Simulation summary

Task: estimate the r2SCAN+U result for CuMgAuO4 (Imma).
Answer: ΔE_hull 122 meV per atom, volumetric mass density 6.22 g/cm3 and E_form (SOC) -1.090 eV/atom

Q: What does r2SCAN+rVV10 give for CsGdSe2 (R-3m)?
A: The ΔE_hull is 0.0 meV per atom, the atomization energy per atom is 4.63 eV/atom and the volumetric mass density is 5.70 g/cm3.

Task: estimate the DFT-r2SCAN result for Ca3La2N4 (C2/m).
Answer: ΔE_hull 78 meV per atom, atomization energy per atom 4.83 eV/atom and volumetric mass density 4.43 g/cm3

Task: estimate the DFT-r2SCAN result for K2Pt(CN)4I2 (P21/c).
Answer: ΔE_hull 295 meV per atom, atomization energy per atom 4.81 eV/atom, volumetric mass density 3.65 g/cm3 and E_form (SOC) -0.235 eV/atom